First-principles data

EAM (force field) gives TaPt3 (Pmmn, No. 59) ((001) in-plane biaxial strain of -2%) an elastic strain energy of 7.435 meV/atom and a mean in-plane normal stress in the tension-positive convention of -3.651 GPa. MACE-MPA-0 (machine-learned potential) gives KLaRu2O6 (P4/mmm, No. 123) (sheared by +1.2% between the [110] and [001] axes) an elastic strain energy of 0.353 meV/atom and a shear stress of 0.739 GPa. GGA-PBE predicts that an ultrathin sheet of WMoO6 (+0.75% in-plane biaxial strain) has an elastic strain energy of 1.585 meV/atom and an average in-plane stress σ2D (+ tensile, − compressive) of 2.135 N/m. EAM (force field) gives CoNi2Cu2 (R3m, No. 160) (+1% equibiaxial strain in (0001), other strain components zero) an elastic strain energy of 2.558 meV/atom and a mean in-plane normal stress in the tension-positive convention of 3.500 GPa. EAM (force field) gives NiAl2 (P-3m1, No. 164) (-2.4% uniaxial deformation along [0001]) an elastic strain energy of 5.322 meV/atom and a uniaxial stress (tension positive) of -5.370 GPa. MACE-MPA-0 (machine-learned potential) gives LaBN2 (P-1, No. 2) ((010) in-plane biaxial strain of -3%) an elastic strain energy of 17.60 meV/atom and a mean in-plane normal stress in the tension-positive convention of -7.403 GPa. PET-OMat-S (machine-learned potential) predicts that In5P4Sb (R3m, No. 160) ((0001) in-plane biaxial strain of -3%) has an elastic strain energy of 17.51 meV/atom and a mean in-plane normal stress in the tension-positive convention of -3.402 GPa. GGA-PBEsol predicts that KNa2Cl3 (Immm, No. 71) (+2% uniaxial deformation along [100]) has an elastic strain energy of 0.598 meV/atom and a uniaxial stress (tension positive) of 0.574 GPa. PET-OMAD-S (machine-learned potential) predicts that Cu4Zn4AsP3 (P-43m, No. 215) ((001) in-plane biaxial strain of -1.5%) has an elastic strain energy of 1.405 meV/atom and a mean in-plane normal stress in the tension-positive convention of -1.007 GPa. PET-OMat-S+D3(BJ) (machine-learned potential) gives In5PAs4 (I-4m2, No. 119) (+4.5% equibiaxial strain in (001), other strain components zero) an elastic strain energy of 38.89 meV/atom and a mean in-plane normal stress in the tension-positive convention of 4.447 GPa. PET-OMat-S (machine-learned potential) gives MnFe3Ge8 (C222, No. 21) (-2% uniaxial deformation along [010]) an elastic strain energy of 3.883 meV/atom and a uniaxial stress (tension positive) of -4.304 GPa. PBE+D3(BJ) predicts that Sn2GeSe6 (C2/m, No. 12) (+2.4% equibiaxial strain in (001), other strain components zero) has an elastic strain energy of 7.350 meV/atom and a mean in-plane normal stress in the tension-positive convention of 1.908 GPa. r²SCAN predicts that Hf2SnSiO8 (I-4m2, No. 119) (uniaxial strain ∥ [110]: +2.4%, transverse dimensions constant) has an elastic strain energy of 5.738 meV/atom and a uniaxial stress (tension positive) of 6.292 GPa. PET-OMat-S (machine-learned potential) predicts that Nb2CN (P4/mmm) (+4.5% uniaxial strain along [100], other dimensions held) has an elastic strain energy of 28.56 meV/atom and a uniaxial stress (tension positive) of 17.32 GPa. LDA predicts that Mn2GaAlGe2 (P4mm, No. 99) ((110) in-plane biaxial strain of -0.8%) (remark: doubtful: it includes the strain energy of another functional's geometry) has an elastic strain energy of -3.724 meV/atom. CHGNet 0.3.0 (machine-learned potential) gives Y2Sc2AlIn3N8 (P2) (+1.5% uniaxial strain along [001], other dimensions held) an elastic strain energy of 1.843 meV/atom and a uniaxial stress (tension positive) of 3.069 GPa. PET-OMAD-S (machine-learned potential) gives HfTi3Si2Ge2 (Pm, No. 6) (-1.2% uniaxial deformation along [100]) an elastic strain energy of 1.722 meV/atom and a uniaxial stress (tension positive) of -2.950 GPa. PET-MAD-S 1.6 (machine-learned potential) predicts that Al4P3As (Amm2, No. 38) ((001) in-plane biaxial strain of +2%) has an elastic strain energy of 6.002 meV/atom and a mean in-plane normal stress in the tension-positive convention of 2.237 GPa. GGA-PBEsol gives Pb2ZrTiO6 (P4mm) (-2% uniaxial strain along [110]) an elastic strain energy of 2.860 meV/atom and a uniaxial stress (tension positive) of -3.325 GPa. GGA-PBEsol gives HfZr3O8 (Amm2, No. 38) (+1% uniaxial deformation along [100]) an elastic strain energy of 0.784 meV/atom and a uniaxial stress (tension positive) of 2.397 GPa. r²SCAN gives Ruddlesden-Popper Sr2SnO4 (I4/mmm, No. 139) ((110) in-plane biaxial strain of -1.6%) an elastic strain energy of 6.426 meV/atom and a mean in-plane normal stress in the tension-positive convention of -4.181 GPa. r²SCAN+D3(BJ) gives TaVO5 (Pmn21, No. 31) (+1.6% equibiaxial strain in (010), other strain components zero) an elastic strain energy of 8.891 meV/atom and a mean in-plane normal stress in the tension-positive convention of 6.595 GPa. PET-OMat-S (machine-learned potential) gives Ta5N6 (P63/mcm) (-0.8% uniaxial strain along [11-20]) an elastic strain energy of 0.982 meV/atom and a uniaxial stress (tension positive) of -3.445 GPa. GFN1-xTB (tight binding) gives InGaPAs (R3m) (+1.5% biaxial strain in the (0001) plane, other dimensions held) an elastic strain energy of 4.737 meV/atom and a mean in-plane normal stress in the tension-positive convention of 1.996 GPa.